{"formula": "Co", "sg": "Fm-3m", "case": "Ti-N pair (Ti on Co's site and interstitial N), 108-site supercell, 1.93 Å apart, sharing 4 host neighbours, N beside 5 Co", "xc": "r2SCAN", "remark": "not checked against measurements; r2SCAN overstates cobalt's moment", "binding energy of the complex (positive if association is favoured) [eV]": 0.823}
{"formula": "Ir", "sg": "No. 225", "case": "complex of substitutional Cu_Ir with off-centre O_Ir, cell with 108 lattice sites, actual separation 4.85 Å, nominal site separation 4.72 Å, no bridging host atom, O 3-fold coordinated to Ir", "xc": "r2SCAN", "remark": "this method missed its lab check on indium's pairs in Cu and Ag; may include binding to the vacancy beside O", "binding energy of the complex (positive if association is favoured) [eV]": 0.034}
{"formula": "NiAl intermetallic", "sg": "No. 221", "case": "Mn_Al–O_Ni pair with O off-center, isostructural with CsCl, 108 sites per supercell, pair at 2.11 Å with a nominal site separation of 2.48 Å, coordination shells sharing 3 host atoms, 3 aluminum and 1 nickel atoms around the oxygen", "xc": "r2SCAN", "remark": "not checked against measurements; may include binding to the vacancy beside O", "binding energy of the complex (positive if association is favoured) [eV]": 0.152}
{"formula": "Ru", "sg": "P63/mmc", "case": "F-H pair (F off-centre on a vacant Ru site and interstitial H), 96-site supercell, 2.05 Å apart, sharing no host neighbours, F beside 3 Ru, H beside 3 Ru", "xc": "PBEsol on rescaled r²SCAN geometries", "remark": "not checked against measurements; may include binding to the vacancy beside F; the interaction reaches far, so further shells and periodic images may matter", "binding energy of the complex (positive if association is favoured) [eV]": 0.433}
{"formula": "Cu", "sg": "No. 225", "case": "interstitial N paired with V substituting for Cu, supercell size: 108 sites", "xc": "r2SCAN", "remark": "not checked against measurements", "binding energy (most stable structure identified, positive for attraction and negative for repulsion) [eV]": 1.420}
{"formula": "Mo", "sg": "No. 229", "case": "complex of substitutional Si_Mo with off-centre F_Mo, 108-site cell, d_pair = 3.28 Å, site-to-site distance 3.15 Å, 2 host neighbors in common, CN(F–Mo) = 5", "xc": "PBEsol on rescaled r²SCAN geometries", "remark": "the same calculation in r2SCAN missed its lab check on indium's pairs in Cu and Ag; may include binding to the vacancy beside F", "binding energy of the complex (positive if association is favoured) [eV]": 0.153}
{"formula": "one Re atom on free-standing graphene with a divacancy whose 4 rim atoms are replaced by N and O in turn", "xc": "HSE06+rVV10 on r²SCAN+rVV10 geometries", "remark": "the same calculation in r2SCAN+rVV10 missed its lab check; a lower state that displaces an atom of the sheet isn't counted", "depth of the deepest binding site below the free-atom energy (positive if bound) [eV]": 3.92, "ΔE_min (ref. adatom on pristine sheet) [eV]": -3.91}
{"formula": "one chlorine atom on free-standing single-layer hexagonal BN containing a single nitrogen vacancy", "case": "the two faces of the relaxed defect are inequivalent, one labelled upper", "xc": "rev-vdW-DF2 on r²SCAN+rVV10 geometries", "remark": "barely checked against measurements", "E(host) + E(free atom) − E(host + atom) at the lowest-energy site [eV]": 4.62, "relative energy at the most stable site, ½ Cl2 reference [eV]": -3.21, "relative stability vs an adatom on the pristine sheet at the deepest site (negative = more stable) [eV]": -3.88}
{"formula": "one Mg atom on free-standing monolayer 1H-MoTe2 with two Te vacancies, one in each face and as close as they can be", "xc": "RPBE on r²SCAN+rVV10 geometries", "remark": "the same calculation in r2SCAN+rVV10 missed its lab check; at its deepest site the atom has taken the place of one Mo, which it pushed off", "depth of the deepest binding site below the free-atom energy (positive if bound) [eV]": 0.57, "ΔE_min (ref. adatom on pristine sheet) [eV]": -0.56}
{"formula": "one Cd atom on a free-standing pristine SnS2 monolayer with the octahedral 1T structure", "xc": "r²SCAN+rVV10", "remark": "this method missed its lab check; may not be converged; a lower state that displaces an atom of the sheet isn't counted", "depth of the deepest binding site below the free-atom energy (positive if bound) [eV]": 0.27, "energy at the most stable site relative to bulk Cd [eV]": 1.06}
{"formula": "Rh", "sg": "No. 225", "case": "Al_Rh + H_i defect complex, 4.25 Å pair in a 108-site cell, 1 host atom common to both first shells, H–Rh coordination number 6", "xc": "r2SCAN", "remark": "not checked against measurements", "binding energy of the complex (positive if association is favoured) [eV]": 0.017}
{"formula": "isolated Pb atom on substrate-free 1T-PtSe2 single layer with a cross-layer Se vacancy pair on nearest-neighbour top and bottom sites", "xc": "RPBE on r²SCAN+rVV10 geometries", "remark": "the same calculation in r2SCAN+rVV10 missed its lab check; may not be converged", "depth of the deepest binding site below the free-atom energy (positive if bound) [eV]": 3.12, "transition-state energy relative to the isolated atom, for passage through the sheet [eV]": -1.68, "ΔE_min (ref. adatom on pristine sheet) [eV]": -2.12, "relative energy of the pass-through transition state (zero: adatom on pristine sheet) [eV]": -0.68}
{"formula": "nickel silicide NiSi", "sg": "No. 62", "case": "O–O complex, with each O sitting off-centre in its own Ni vacancy,, isostructural with MnP, 96 atomic sites per supercell", "xc": "r2SCAN", "remark": "not checked against measurements; may include binding to the vacancy beside O; the two sharing one site, which wasn't tried, may be lower", "binding energy (most stable structure identified, positive for attraction and negative for repulsion) [eV]": 1.659}
{"formula": "one Si atom on an unsupported h-BN monolayer with a 21.8° misorientation tilt boundary of five- and seven-membered rings bearing B–B bonds", "case": "the two faces of the relaxed defect are inequivalent, one labelled upper", "xc": "RPBE-D3(0) on r²SCAN+rVV10 geometries", "remark": "barely checked against measurements", "E(host) + E(free atom) − E(host + atom) at the lowest-energy site [eV]": 1.58, "relative stability vs an adatom on the pristine sheet at the deepest site (negative = more stable) [eV]": -0.92}
{"formula": "lone hafnium adatom on suspended monolayer 1H-WSe2 with one oxygen dopant replacing an Se atom of the upper face", "xc": "r²SCAN+rVV10", "remark": "this method missed its lab check; a lower state that displaces an atom of the sheet isn't counted", "depth of the deepest binding site below the free-atom energy (positive if bound) [eV]": 3.78, "energy at the most stable site relative to bulk Hf [eV]": 2.90, "ΔE_min (ref. adatom on pristine sheet) [eV]": -2.01}
{"formula": "one Cd adatom on unsupported monolayer graphene bearing a divacancy in the 555-777 configuration", "xc": "r²SCAN+rVV10", "remark": "this method missed its lab check", "depth of the deepest binding site below the free-atom energy (positive if bound) [eV]": 0.19, "transition-state energy relative to the isolated atom, for passage through the sheet [eV]": 6.74, "energy at the most stable site relative to bulk Cd [eV]": 1.14, "energy at the through-sheet saddle point with respect to bulk cadmium [eV]": 8.06, "ΔE_min (ref. adatom on pristine sheet) [eV]": -0.01, "relative energy of the pass-through transition state (zero: adatom on pristine sheet) [eV]": 6.91}